Computed values

r²SCAN+rVV10 with HSE06 band edges gives TaN(10-11) [P-6m2] on a MoO3(100) substrate (remark: this method failed a lab check: a barrier's change between two metals on one substrate) a Schottky barrier Φ_n of 0.19 eV and a Schottky barrier Φ_p of 3.01 eV.